(001) rs-MgO/rs-ZnO SL, 2/1 cation-layer repeat, stress σ = 0, SG I4/mmm, axes a_pc ≤ b_pc / PBEsol on r2SCAN+rVV10 geometries (remark: this method missed its lab check) / clamped-ion permittivity ε_∞,a: 3.85 / high-frequency dielectric constant along b: 3.85 / electronic (ion-clamped) permittivity along c: 3.75
Ge(100)-(2×1), with one H on each dimer atom, after replacing 3.1 H per nm² by F, reaction H(surface) + HF(g) → F(surface) + H2(g), 1.28 nm² cell / (RPA+rSE)@PBEsol//r2SCAN+rVV10 (remark: r2SCAN+rVV10 missed its lab check on metals) / mean ΔE_rxn from zero up to this coverage: -0.56 eV